Compound, Space group, System, Theory, Unit-cell parameter a [Å], c-axis lattice parameter [Å], Density [g/cm³], Mean NN distance [Å], Distance from silicon to the closest atom in its first coordination shell [Å], Largest Si–ligand distance in the first coordination shell [Å]
TiCoSi, P-62m, +2.4% uniaxial strain along [11-20], r²SCAN, 5.988, 3.673, 5.811, 2.400, 2.310, 2.616